Formula	Space group	Case	Method	Result
KNa2IrO4	I-4	-	r²SCAN shifted to the HSE06 gap	calculated absorption onset relative to the band gap 0.04 eV; direct absorption onset at α = 10 μm⁻¹ 3.39 eV; absorption coefficient at 589 nm from direct transitions 3.2 per μm; limiting efficiency of a 0.5-micrometre-thick solar cell based on the direct absorption spectrum 21.6 %
O9 Ti4 Tl2	#12	-	r2SCAN	ΔE_f -2.83 eV atom⁻¹
Ba1 Cu1 P1	#109	-	r2SCAN	calculated energy gap 0.38 eV
Co1 Ge1 O6 Y2	#14	-	r²SCAN+U	C44 117 GPa; C55 84.5 GPa; C66 76.9 GPa; C15 -1.6 GPa; C25 -7.4 GPa; C35 16.1 GPa
Ga5 La2 Rh3	#72	-	r2SCAN	unscreened plasma frequency 2.47 eV; RMS Fermi velocity 3.07 ×10⁵ m/s; ρ·λ 27.2 ×10⁻¹⁶ Ω m²; lowest plasma frequency ω_p 2.07 eV; plasma frequency along the direction where it is highest 2.79 eV; electrical resistivity times electron mean free path (ρ·λ) for transport along the best axis 21.6 ×10⁻¹⁶ Ω m²
F2 O2 Rb3	#71	-	r2SCAN	ΔE_f -2.02 eV atom⁻¹
Ti4NbN4	I4/m	-	r2SCAN	ε_1 at 633 nm -9.0; imaginary part of the dielectric function at 633 nm 28
C1 Nb4 S5	#12	-	r2SCAN	reflectance at 450 nm 44 %; reflectance at 550 nm 49 %; reflectance at 633 nm 49 %; reflectance at 650 nm 49 %
Al2 Cu1 Fe1	#123	-	r2SCAN	λ at the reflectance dip 490 nm; reflectivity at the dip wavelength 39 %
EuAgW2O8	C2/m	-	r2SCAN	V/N 13.1 Å^3/atom
Ge1 Ir2 Si1 Sr1	#107	recoil-free γ-ray resonance absorption by iridium-193	r2SCAN	Ir IS vs. Ir metal -0.42 mm/s
Al1 Cu1 Si1	#216	-	r2SCAN	CIE L* 75; redness (a*) 5; b* (CIELAB color) -14; C* value in CIELAB color space 15
C13H16AgClN2	#2	-	r²SCAN+rVV10	electron mass 17° off the [1−10] direction 4.5 m₀; electron mass 12° off the [11−1] direction 14 m₀; conduction-band effective mass at 20° from the c axis 17 m₀
Ba4 Hg1 I5	#71	-	r²SCAN+rVV10	number of 5p electrons per barium atom in filled states 6.0; centre of gravity of the occupied Ba 5p states with respect to the top of the valence band -14.92 eV; number of 5d electrons per mercury atom in filled states 10; centre of gravity of the occupied Hg 5d states with respect to the top of the valence band -7.40 eV; number of 5p electrons per iodine atom in filled states 5.8; centre of gravity of the occupied I 5p states with respect to the top of the valence band -4.33 eV
Cl8 Cs1 H2 V1	#12	-	r²SCAN+rVV10	number of 3p electrons per chlorine atom in filled states 5.3; centre of gravity of the occupied Cl 3p states with respect to the top of the valence band -1.89 eV
O5 Se2	#14	-	GW (G0W0 from r²SCAN)	calculated energy gap 5.75 eV